DFT results

We ran r²SCAN on Al substituting for Hf at the (110) twin boundary in monoclinic HfO$_2$ (Hf site at 2.0 Å from the boundary plane, net charge -1, 1 solute/1.15 nm²) (remark: not checked against measurements; no finite-size charge correction) and found that its ΔE$_{seg}$ from a substitutional site in bulk HfO$_2$ (negative = attractive) is -0.12 eV.